Computed values

At the PBEsol ΔSCF on r2SCAN+rVV10 geometries level, a surface Ir atom (bonded to 9 Ir, and to W of the adsorbate; level with the adsorbate-free surface's top heavy atom) beside the adsorbed product of the step W(CO)6 → W(CO)5* + CO* on clean Ir(111) (0.98 nm⁻² coverage) (remark: its lab check passed, but had no case like this; the product may have lower forms) shows an Ir 4f7/2 binding energy (referenced to the Fermi level, calibrated to one measured line) of 60.43 eV and an Ir 4f7/2 relative binding energy (substrate line set to zero) of -0.38 eV.